A (10-2) slab of monoclinic Ba3Sr6Mg6Cu6As4P8 (C2/m) was studied in r2SCAN, where its γ_surf equals 0.75 J/m2.